Hf2PdPt3 intermetallic (No. 99) was studied in r2SCAN meta-GGA, where its (ρλ)_max (worst transport axis) equals 15.8 ×10⁻¹⁶ Ω m². Ir2Al5 intermetallic (No. 194) was studied in r2SCAN meta-GGA, where its (ρλ)_max (worst transport axis) equals 85.9 ×10⁻¹⁶ Ω m². Within r2SCAN meta-GGA, Ta2VCr3 intermetallic (No. 166) is found to have a (ρλ)_max (worst transport axis) of 11.4 ×10⁻¹⁶ Ω m². Within r2SCAN+rVV10, silver indium titanium telluride (AgInTiTe3) (No. 11) is found to have a (ρλ)_max (worst transport axis) of 924 ×10⁻¹⁶ Ω m². Within r2SCAN meta-GGA, Ca2GaAl7 intermetallic (No. 99) is found to have a (ρλ)_max (worst transport axis) of 41.9 ×10⁻¹⁶ Ω m². Within r2SCAN meta-GGA, HfRu2Zn intermetallic (No. 123) is found to have a (ρλ)_max (worst transport axis) of 8.99 ×10⁻¹⁶ Ω m² and a charge-current spin polarization P_j of 7 %. Within r2SCAN meta-GGA, CaAgSn2 intermetallic (No. 139) is found to have a (ρλ)_max (worst transport axis) of 24.7 ×10⁻¹⁶ Ω m². cerium chromium nitride (Ce3Cr2N6) (No. 139) was studied in r2SCAN meta-GGA, where its (ρλ)_max (worst transport axis) equals 248 ×10⁻¹⁶ Ω m². SrYMg2 (P4/mmm) was studied in r2SCAN meta-GGA, where its (ρλ)_max (worst transport axis) equals 24.0 ×10⁻¹⁶ Ω m². Within r2SCAN meta-GGA, Ag4Au3Zn intermetallic (No. 71) is found to have a (ρλ)_max (worst transport axis) of 10.6 ×10⁻¹⁶ Ω m². Within r2SCAN meta-GGA, ruthenium gallium antimonide (Ru6Ga5Sb) (No. 71) is found to have a (ρλ)_max (worst transport axis) of 9.27 ×10⁻¹⁶ Ω m². Within r2SCAN meta-GGA, Mg4TaPd5 intermetallic (No. 123) is found to have a (ρλ)_max (worst transport axis) of 13.3 ×10⁻¹⁶ Ω m². ScZrAu2Ga2 intermetallic (No. 187) was studied in r2SCAN meta-GGA, where its (ρλ)_max (worst transport axis) equals 25.3 ×10⁻¹⁶ Ω m². Within r2SCAN meta-GGA, Ca2Cu (Pnma) is found to have a (ρλ)_max (worst transport axis) of 24.1 ×10⁻¹⁶ Ω m². Co4Zn5 intermetallic (No. 139) was studied in r2SCAN meta-GGA, where its (ρλ)_max (worst transport axis) equals 11.7 ×10⁻¹⁶ Ω m² and its charge-current spin polarization P_j equals 85 %. Within r2SCAN meta-GGA, HfRhIn5 intermetallic (No. 123) is found to have a (ρλ)_max (worst transport axis) of 26.6 ×10⁻¹⁶ Ω m². LaZn2Ga (Amm2) was studied in r2SCAN meta-GGA, where its (ρλ)_max (worst transport axis) equals 35.0 ×10⁻¹⁶ Ω m². Within r2SCAN meta-GGA, LaIrSi2 (R-3m) is found to have a (ρλ)_max (worst transport axis) of 30.2 ×10⁻¹⁶ Ω m². MnPtAu2 intermetallic (No. 123) was studied in r2SCAN meta-GGA, where its (ρλ)_max (worst transport axis) equals 31.2 ×10⁻¹⁶ Ω m². Within r2SCAN+rVV10, CoAuTe4 (P2/m) is found to have a (ρλ)_max (worst transport axis) of 88.0 ×10⁻¹⁶ Ω m² and a charge-current spin polarization P_j of 45 %. Sr6CaMg intermetallic (No. 139) was studied in r2SCAN meta-GGA, where its (ρλ)_max (worst transport axis) equals 31.6 ×10⁻¹⁶ Ω m² and its charge-current spin polarization P_j equals 8 %. Fe3Pd12Al intermetallic (No. 123) was studied in r2SCAN meta-GGA, where its (ρλ)_max (worst transport axis) equals 19.9 ×10⁻¹⁶ Ω m² and its charge-current spin polarization P_j equals 50 %. erbium nickel arsenide (Er2Ni12As7) (No. 174) was studied in r2SCAN meta-GGA, where its (ρλ)_max (worst transport axis) equals 51.2 ×10⁻¹⁶ Ω m². Within r2SCAN meta-GGA, Pd9AuAl2 intermetallic (No. 123) is found to have a (ρλ)_max (worst transport axis) of 14.3 ×10⁻¹⁶ Ω m².